formula & system & functional & remark & increase in s-electron count within the atomic sphere relative to the same atom without the defect \\
\hline
a-InGaZnO₄ model prepared by cooling at 3 K/ps & Ga atom (with a share of the trapped electrons; neighbours O at 1.88, 1.89 and 1.92 Å; nearest metal Ga at 2.60 Å; 1.68 Å from the defect) at an O vacancy holding one H (charge -1; as H on metal; the missing O was bonded to 1 In, 1 Ga and 2 Zn; nearest metals Ga at 1.2 Å, Ga at 1.7 Å, Ga at 2.8 Å, Zn at 3.0 Å and In at 3.3 Å) & r2SCAN & a learned potential made the glass; it may ionize in a larger cell; metals trap two of the electrons, and in HSE06 such forms are almost never as stable as charge +1 & 0.11 \\